Boltzmann equation in r²SCAN run on TmCsS2 (P63/mmc), temperature: 300 finished: average lattice thermal conductivity at 300 K from the Boltzmann transport equation with r2SCAN = 3.90 W m-1 K-1, κ_lat along the lowest-conductivity axis (T = 300 K, r²SCAN) = 2.52 W m-1 K-1, κ_ph anisotropy (most conductive over least conductive direction) at T = 300 K in r2SCAN = 1.8, mean fractional phonon linewidth ⟨Γ/ω⟩ at T = 300 K from r²SCAN = 1.8 %, off-diagonal fraction κ_OD/κ_L at 300 K (BTE, r2SCAN) = 2 %
DFT-r2SCAN run on Sn2AuLi2 (I41/amd) finished: maximum phonon frequency ω_max at the Gamma point (no NAC) = 329 cm⁻¹, minimum optical vibrational frequency = 50 cm⁻¹, rms vibrational wavenumber = 189 cm⁻¹
DFT-PBE run on ThLaH8 (P4/mmm) finished: crystal density = 7.11 g cm⁻³, E_compound − E_competing phases = 229 meV atom⁻¹, E_coh = 3.09 eV/atom, electronic DOS g(E_F) = 0.16 per eV per atom
r²SCAN+rVV10 run on 2H-lead diiodide (P-3m1) finished: minimum optical vibrational frequency = 59 cm⁻¹, maximum vibrational wavenumber = 125 cm⁻¹
r²SCAN, from the optical spectrum run on PbBa2SbO6 (Fm-3m) finished: free-carrier plasma frequency ω_p = 2.98 eV
rev-vdW-DF2 run on Li2TlO2H (Amm2) finished: ΔH_f = -1.44 eV/atom
DD-r²SCANH with spin-orbit coupling run on Cd2LaSbO6 (R3) finished: DD-r²SCANH direct–fundamental gap difference E_g,dir − E_g = 0.08 eV
an optimally tuned hybrid with spin-orbit coupling run on AlLuGeO5 (Pbam) finished: calculated bandgap = 7.24 eV